{"formula": "m-phase HfO2 (P21/c) containing silicon at 3.12% and titanium at 3.12% of all cations", "case": "fully relaxed Hf30SiTiO64 supercell, one special quasi-random structure", "xc": "r2SCAN+rVV10", "mean bond length of O [Å]": 2.098}